Calculated properties

Within DFT-LDA, Er₂CuAl₃ in R-3m (+1.6% [0001] uniaxial strain) is found to have a unit cell dimension a of 5.404 Å, a cell length c of 12.88 Å, a crystallographic density D_x of 7.325 g/cm3, an average nearest-neighbor distance of 2.811 Å, a shortest Cu–neighbor distance in the first coordination shell of 2.654 Å and a maximum distance from Cu to its first-shell neighbors of 2.654 Å.
Within DFT (PBEsol), BaLiTeF in P4/nmm (-1.6% (110) biaxial strain) is found to have a unit cell dimension a of 4.462 Å, a cell length c of 9.462 Å, a crystallographic density D_x of 5.130 g/cm3, an average nearest-neighbor distance of 2.697 Å, a shortest Ba–neighbor distance in the first coordination shell of 2.638 Å and a maximum distance from Ba to its first-shell neighbors of 2.638 Å.
Within DFT (PBE), ordered In₁.₅Al₀.₅PN in Amm2 is found to have a unit cell dimension a of 3.720 Å, a b lattice parameter of 7.718 Å, a cell length c of 10.72 Å, a crystallographic density D_x of 4.976 g/cm3 and an average nearest-neighbor distance of 2.210 Å.
ordered MoSe₁.₅Te₀.₅ in P3m1 was studied in PBE+D3(BJ), where its unit cell dimension a equals 3.331 Å, its cell length c equals 25.92 Å, its crystallographic density D_x equals 7.418 g/cm3, its average nearest-neighbor distance equals 2.562 Å, its shortest Te–neighbor distance in the first coordination shell equals 2.703 Å and its maximum distance from Te to its first-shell neighbors equals 2.703 Å.
Within DFT (PBEsol), ordered Hf₀.₅Zr₀.₅SiO₄ in I-4 is found to have a unit cell dimension a of 4.728 Å, a cell length c of 10.44 Å, a crystallographic density D_x of 6.463 g/cm3, an average nearest-neighbor distance of 1.738 Å, a shortest Si–neighbor distance in the first coordination shell of 1.658 Å and a maximum distance from Si to its first-shell neighbors of 1.659 Å.
SnSi7Ge8 in Cm (+1.2% biaxial strain in the (100) plane) was studied in DFT (PBE), where its unit cell dimension a equals 13.24 Å, its b lattice parameter equals 4.057 Å, its cell length c equals 14.07 Å, its crystallographic density D_x equals 4.000 g/cm3, its average nearest-neighbor distance equals 2.441 Å and its shortest Ge–neighbor distance in the first coordination shell equals 2.401 Å.
GaAl₂B₂N₅ in R3m (-2.4% [0001] uniaxial strain) was studied in DFT (PBE), where its unit cell dimension a equals 2.953 Å, its cell length c equals 35.20 Å, its crystallographic density D_x equals 4.035 g/cm3, its average nearest-neighbor distance equals 1.700 Å, its shortest B–neighbor distance in the first coordination shell equals 1.503 Å and its maximum distance from B to its first-shell neighbors equals 1.508 Å.
Within DFT (PBE), ordered Mg₀.₃₇₅Zn₀.₆₂₅S₀.₁₂₅Se₀.₈₇₅ in Pm (+3% (010) biaxial strain) is found to have a unit cell dimension a of 8.450 Å, a b lattice parameter of 4.014 Å, a cell length c of 12.66 Å, a crystallographic density D_x of 4.039 g/cm3, an average nearest-neighbor distance of 2.504 Å and a shortest Se–neighbor distance in the first coordination shell of 2.502 Å.
Within DFT (PBEsol), ZrWC₂ in P-6m2 (+2.4% [1-100] uniaxial strain) is found to have a unit cell dimension a of 3.088 Å, a cell length c of 5.767 Å, a crystallographic density D_x of 10.60 g/cm3, an average nearest-neighbor distance of 2.235 Å, a shortest Zr–neighbor distance in the first coordination shell of 2.369 Å and a maximum distance from Zr to its first-shell neighbors of 2.371 Å.
ordered W₀.₅Mo₀.₅S₀.₅TeSe₀.₅ in Pmn2₁ (+1.2% (010) biaxial strain) was studied in PBE+D3(BJ), where its unit cell dimension a equals 3.388 Å, its b lattice parameter equals 13.23 Å, its cell length c equals 5.817 Å, its crystallographic density D_x equals 8.230 g/cm3, its average nearest-neighbor distance equals 2.553 Å and its shortest Mo–neighbor distance in the first coordination shell equals 2.414 Å.
zirconium diantimonide in Fddd (-1.5% (100) biaxial strain) was studied in DFT (PBE), where its unit cell dimension a equals 5.696 Å, its b lattice parameter equals 9.251 Å, its cell length c equals 10.52 Å, its crystallographic density D_x equals 8.024 g/cm3, its average nearest-neighbor distance equals 3.057 Å and its shortest Sb–neighbor distance in the first coordination shell equals 3.057 Å.
In experiments on unstrained Li2O (CaF2 type, Fm-3m), the density is 2.013 g/cm³. In experiments on unstrained Li2O (antifluorite, Fm-3m), a = 4.628 Å. antifluorite lithia (-1% (111) biaxial strain) was studied in r2SCAN meta-GGA, where its unit cell dimension a equals 4.547 Å, its crystallographic density D_x equals 2.111 g/cm3, its average nearest-neighbor distance equals 1.964 Å, its shortest O–neighbor distance in the first coordination shell equals 1.964 Å, its maximum distance from O to its first-shell neighbors equals 1.985 Å and its out-of-plane strain normal to (111) equals 0.895 %.